Simulation summary

At the r²SCAN+rVV10 with PBEsol's Born charges and ε∞ level, the 8-formula-unit anatase TiO$_2$ supercell with 6 Sn substituted for Ti (single SQS, relaxed to zero stress, space group C2/m, ideal anatase axes with a ≤ b, single domain at 0 K and constant strain) (remark: this method missed its lab check) shows a lowest principal value of the static dielectric constant κ of 10.6, a middle eigenvalue of ε$_{static}$ of 13.8 and a largest principal static dielectric constant of 15.1. According to scalar-relativistic MP2, the Sn + Os system (two neutral atoms in free space) (b = 0 trajectory on the lowest electronic state found, as a function of relative translational energy) (remark: not checked against measurements; lacks spin-orbit coupling, which matters here) has a turning-point distance for a collision energy of 1 eV of 1.945 Å, a turning-point distance for a collision energy of 3 eV of 1.878 Å, a turning-point distance for a collision energy of 10 eV of 1.730 Å, a turning-point distance for a collision energy of 30 eV of 1.517 Å and a turning-point distance for a collision energy of 100 eV of 1.246 Å. According to B2GP-PLYP-D3(BJ)//ωB97X-D3(BJ), the gas-phase dissociative electron attachment e⁻ + P(OEt) → P⁻ + OEt (remark: not checked against measurements; a structure keeps a stray imaginary mode) has a thermochemical threshold at 0 K of 2.62 eV. According to transition-state theory on r²SCAN+rVV10, tricarbonyl(trimethylenemethane)ruthenium adsorbed on a full inhibitor layer of hexanethiol (bound by HexSH → C6H13S* + ½ H2; 6.1 per nm²), less one molecule per cell, on Cu(111) (clean surface) (1.48 nm² surface unit cell, gas-phase pressure of 10 Pa) (remark: not checked against measurements; with estimated vibrations) has a log10(θ) at adsorption-desorption equilibrium for the intact molecule, 250 °C, reactions ignored of -9.0. According to RPBE, 4-atom gold cluster on the (110) surface of tungsten (best structure from the search, no reaction with the substrate) (remark: the same calculation in r2SCAN+rVV10 missed its lab check; a larger cell may hold a lower, longer shape) has an average adatom–adatom binding energy per atom of the cluster, isolated-adatom reference (positive = attractive) of -0.04 eV, an energy to remove one atom from the cluster as an isolated adatom of 0.04 eV, an energy per metal atom referenced to the bulk phase of the metal of -0.69 eV, an average energy per atom needed to remove all atoms of the cluster from the surface to vacuum as free atoms of 3.15 eV and a ΔE of fission into supported clusters of size 2 and 2 of -0.09 eV. At the RPBE//rev-vdW-DF2 level, the loss of one H atom from adsorbed CHNH$_2$ to the Al/Rh-terminated RhAl(110) surface, leaving CHNH* and H* shows an activation energy from the adsorbed reactant of 0.89 eV. According to ωB97M-V/SMD//B3LYP-D4, the aqueous cleavage of the Ga-O bond of Ga(OH)2(H2O)-OGa(OH)2(H2O) (a cluster model of Ga2O3) by NH2OH (by its O) (3 further explicit waters, etchant at 1 mol/L, a path on which the metal first binds the new group) (remark: this method missed its lab check; the metal has fewer neighbors than in many solids, so may react far more easily than its film; the metal may hold too few waters; ωB97M-V's barriers on metals are below measured ones; forms with a further bridge, which can be much lower, were left out) has a ΔE‡_elec(gas) contribution to ΔG‡ (25 °C) of 70.9 kJ mol⁻¹, a solvation contribution to the Gibbs free energy of activation (implicit solvent, 25 °C) of -32.2 kJ mol⁻¹, a zero-point energy contribution to the Gibbs free energy of activation at 25 °C of -8.6 kJ mol⁻¹, a thermal correction to ΔH‡ at 25 °C (ZPE not included) of -3.5 kJ mol⁻¹ and an entropic component of the activation free energy (−TΔS, 25 °C) of 8.0 kJ mol⁻¹. At the r²SCAN+rVV10 level, HfO$_2$ in the polar orthorhombic Pca2_1 structure with La replacing 6.25% and Al replacing 6.25% of the cations, charge-balanced by vacancies on 3.12% of the O sites (σ = 0, Hf$_{28}$La$_2$Al$_2$O$_{62}$ SQS (one configuration), monodomain, direction 1 = longest axis, direction 3 = +P defined from the fluorite structure) (remark: the polar phase is strongly distorted) shows an electronic (clamped-ion) part of the piezoelectric coefficient e33 of 0.44 C/m², an internal-strain part of the piezoelectric stress constant e33 of -1.96 C/m² and a clamped-ion C33 of 441 GPa. At the HSE06 ΔSCF on r²SCAN geometries level, a Ga atom (neighbours O at 1.86, 1.93, 1.93, 1.94 and 2.01 Å; nearest metal In at 2.98 Å) in indium gallium oxide (amorphous, 1 In per 1 Ga) (pristine, quenched model 2) (remark: not checked against measurements; a learned potential made the glass) shows a Ga 2p core-level binding energy shift relative to the Ga average in the defect-free film of -0.33 eV. At the transition-state theory on ωB97M-V//r²SCAN+rVV10 level, the reaction Ru(chd)(CO)3 → Ru(chd)(CO)2* + CO (Ru(chd)(CO)3 = tricarbonyl(1,3-cyclohexadiene)ruthenium) at a full inhibitor layer of bis(dimethylamino)dimethylsilane (bound by SiMe2(NMe2)2 + H* → SiC4H12N* + C2H7N; 0.7 per nm²) on amorphous SiO$_2$ with a methylated surface, used as a model of SiOCH, having 2.8 Si-CH$_3$ and 1.4 OH per square nanometer (1.45 nm² surface unit cell, gas-phase pressure of 10 Pa) (remark: not checked against measurements; a spectator ligand has slipped on or left its metal; from a constrained structure, not a true saddle; one patch of a glass that a learned potential made; the constraint may raise the top; the slab may have a lower form; the true top may be higher; with estimated vibrations) shows a log10 of the net rate per site in s⁻¹ at 150 °C, for this reaction in the absence of competing ones of -19.9, a log10 of the net rate per site in s⁻¹ at 250 °C, for this reaction in the absence of competing ones of -16.3 and a log10 of the net rate per site in s⁻¹ at 350 °C, for this reaction in the absence of competing ones of -13.9. According to ωB97X-D3(BJ), the gas-phase oxidative addition Rh(C2H4)Cp + H2O → RhH(C2H4)Cp(OH) has a Hirshfeld partial charge on the Rh atom of the first reactant of 0.31 e, a length of the reacting O–H bond in the second reactant of 0.96 Å, a Mayer bond order in reactant 2 of the O–H bond involved in the reaction of 1.00 and a charge on the oxygen centre in the second reactant by Hirshfeld partitioning of -0.33 e. According to r²SCAN ΔSCF on r²SCAN+rVV10 geometries, a C atom (in C3H7Cl2Si; bonded to 3 H and C) of reacted Si(nPr)Cl3 (split into C3H7Cl2Si (on O) and Cl (on Hf)) on amorphous HfO2 with 6.7 OH per nm² (coverage 0.84 per nm²) (remark: its lab check passed, but had no case like this; one small patch, and a learned potential made the glass; other products may be lower) has a C 1s BE (vs. E$_{vac}$ of the adsorbate-free surface, one-point calibration to experiment) of 289.48 eV.